4H-silicon carbide (#186), Hg_Si, 4H polytype, charge state 0, S = 1, hexagonal Si site, approximately Cs symmetry by DD-PBE0 on HSE06 geometries (remark: such values missed their lab check; not corrected for spin contamination) -> zero-field splitting D (spin-spin part only) 1745 MHz, size of the zero-field splitting E (spin-spin part only) 0.00 MHz